Crystal, System, Functional, Remark, Result
reaction Si2H6* → 2 SiH3* on Co/Si-terminated CoSi(100) precovered with 1.3 iPr-amd per nm², "1.56 nm² cell, iPr-amd: N,N'-diisopropylacetamidinate", harmonic transition-state theory on r2SCAN+rVV10//rev-vdW-DF2, "the same calculation in rev-vdW-DF2 missed its lab check on clean surfaces' barriers; the barrier may be too high, as the path starts above the reactants' lowest state; the slab's lower magnetic state isn't used", "log10 of the backward rate constant in s⁻¹ (300 °C, per site at unit coverages) -4.3; log10 of the reaction probability per collision from the gas (300 °C, if the layer doesn't block it) 0.0"
"SiH2I2(ads) → SiHI2(ads) + H(ads) on Si-terminated NbSi2(10-12), CH3-precovered at 7.8 nm⁻²", slab area 1.53 × 10⁻¹⁴ cm² per cell, harmonic transition-state theory on rev-vdW-DF2, "this method missed its lab check on clean surfaces' barriers; the surface itself rearranges; the layer rearranges into a higher form than its reference, and a lower one may exist; an adsorbate has partly split; may include a further rebuilding of the surface", "log10 of the backward rate constant in s⁻¹ (300 °C, per site at unit coverages) -0.3"
the reaction Si2H6* → SiH3SiH2* + H* on Si-terminated tetragonal MoSi2(112) precovered with 16.9 F per nm², 1.24 nm² cell, harmonic transition-state theory on optB88-vdW//rev-vdW-DF2, "the same calculation in rev-vdW-DF2 missed its lab check on clean surfaces' barriers; the surface itself rearranges; the layer rearranges into a higher form than its reference, and a lower one may exist; the layer has a lower arrangement that the search missed; may include a further rebuilding of the surface", "log10 of the backward rate constant in s⁻¹ (300 °C, per site at unit coverages) 7.3"
reaction Ru(cymene)(chd)* → Ru(chd)* + cymene* on Ru(10-15), "chd: 1,3-cyclohexadiene, cymene: p-cymene", harmonic transition-state theory on RPBE//rev-vdW-DF2, "the barrier may be too low, as DFT didn't follow the whole path", "log10 of the backward rate constant in s⁻¹ (300 °C, per site at unit coverages) -1.3"
reaction H2O2* → 2 OH* on Mo(110) precovered with 1.7 PhEt per nm², "1.75 nm² cell, PhEt: ethylbenzene", harmonic transition-state theory on r2SCAN+rVV10//rev-vdW-DF2, "the same calculation in rev-vdW-DF2 missed its lab check on clean surfaces' barriers; the search may have missed a lower arrangement of the layer; no saddle, as the path falls straight to the products; may be too fast, as any rise to the separated fragments isn't counted; a reactant or product has no intact minimum", "log10 of the backward rate constant in s⁻¹ (300 °C, per site at unit coverages) -34.3"
reaction Ni(Cp)* → Ni(cyclo[CCHCHCHCH])* + H* on Ni-terminated δ-Ni2Si(100) (axes b < a < c), -, harmonic transition-state theory on optB88-vdW//rev-vdW-DF2, "the same calculation in rev-vdW-DF2 missed its lab check on barriers; an adsorbate's ring lies on the surface, and has nearly left its metal", "log10 of the backward rate constant in s⁻¹ (300 °C, per site at unit coverages) 10.9"
reaction Ni(EtCp)* + O* → Ni(cyclo[C(CHCH3)CHCHCHCH])* + OH* on Ni(111), -, harmonic transition-state theory on rev-vdW-DF2, "this method missed its lab check on barriers; an adsorbate's ring lies on the surface, and has nearly left its metal; the barrier may be too low, as DFT didn't follow the whole path", "log10 of the backward rate constant in s⁻¹ (300 °C, per site at unit coverages) 7.4"
reaction H2* → 2 H* on Si-terminated tetragonal WSi2(112) precovered with 8.0 Cl per nm², slab area 1.24 × 10⁻¹⁴ cm² per cell, harmonic transition-state theory on rev-vdW-DF2, "this method missed its lab check on clean surfaces' barriers; the surface itself rearranges; the layer rearranges into a lower form than its reference; the layer has a lower arrangement that the search missed; may include a further rebuilding of the surface; the products may have a lower form, or attract; the saddle is mainly another motion than the bond's breaking", "log10 of the backward rate constant in s⁻¹ (300 °C, per site at unit coverages) 10.6"
reaction Co(CH3CH(CH2)CH3)(tmeda)Cl* → Co(tmeda)Cl* + CH3CH(CH2)CH3* on Al/Co-terminated CoAl(110), tmeda: tetramethylethylenediamine, harmonic transition-state theory on RPBE//rev-vdW-DF2, no saddle was found on the path; further bonds break past the saddle, "log10 of the backward rate constant in s⁻¹ (300 °C, per site at unit coverages) 5.4"
reaction acac* → CH3CCHC(CH3)O* + O* on Al/Cu-terminated θ-CuAl2(101), acac: acetylacetonate, harmonic transition-state theory on rev-vdW-DF2, this method missed its lab check on barriers; the surface itself rearranges, "log10 of the backward rate constant in s⁻¹ (300 °C, per site at unit coverages) 2.7"
surface reaction NH3* → NH2* + H* over Ir(211) in the presence of 1.6 adsorbed acac groups per nm², "1.82 nm² cell, acac: acetylacetonate", harmonic transition-state theory on r2SCAN+rVV10//rev-vdW-DF2, the same calculation in rev-vdW-DF2 missed its lab check on clean surfaces' barriers; the layer has a lower arrangement that the search missed; counts from the reactant's rearranged layer; the search may have missed a lower arrangement of the layer, "log10 of the backward rate constant in s⁻¹ (300 °C, per site at unit coverages) -1.1"
reaction HCl* → Cl* + H* on Si/Ti-terminated C54-TiSi2(131) (axes a < b < c), -, harmonic transition-state theory on RPBE//rev-vdW-DF2, "no saddle, as the path falls straight to the products; a reactant or product has no intact minimum", "log10 of the backward rate constant in s⁻¹ (300 °C, per site at unit coverages) -3.8"